{"compound": "Mo", "space_group": "Im-3m", "system": "kink in the step along [1-11] on the (110) surface, unreconstructed, from the vicinal (17 14 -5) and (15 10 -3) surfaces with kinks 11.7 and 9.9 Å apart and terraces 9.1 and 8.7 Å wide, mean of its two sorts of kink", "method": "DFT-PBEsol", "remark": "the same calculation in r2SCAN+rVV10 missed its lab check", "kink creation energy [meV]": 308, "average thermal kink spacing estimated at 25 °C for non-interacting kinks [nm]": 21000, "average thermal kink spacing estimated at 200 °C for non-interacting kinks [nm]": 260, "average thermal kink spacing estimated at 400 °C for non-interacting kinks [nm]": 27}
{"compound": "Ni", "space_group": "Fm-3m", "system": "step kink (step edge ∥ [011]) on the (100) surface, from the unreconstructed (11 -2 1) vicinal surface, kink spacing 7.3 Å, terrace width 9.0 Å", "method": "RPBE on rescaled PBEsol geometries", "remark": "the same calculation in r2SCAN+rVV10 missed its lab check", "kink creation energy [meV]": 149, "average thermal kink spacing estimated at 25 °C for non-interacting kinks [nm]": 41, "average thermal kink spacing estimated at 200 °C for non-interacting kinks [nm]": 5.0, "average thermal kink spacing estimated at 400 °C for non-interacting kinks [nm]": 1.8}
{"compound": "Cu", "space_group": "Fm-3m", "system": "step kink (step edge ∥ [011]) on the (100) surface, from the unreconstructed (11 -2 1) vicinal surface, kink spacing 7.6 Å, terrace width 9.3 Å", "method": "DFT-PBEsol", "remark": "the same calculation in r2SCAN+rVV10 missed its lab check; not converged with the slab's thickness or the k-mesh", "kink creation energy [meV]": 136, "average thermal kink spacing estimated at 25 °C for non-interacting kinks [nm]": 26, "average thermal kink spacing estimated at 200 °C for non-interacting kinks [nm]": 3.8, "average thermal kink spacing estimated at 400 °C for non-interacting kinks [nm]": 1.6}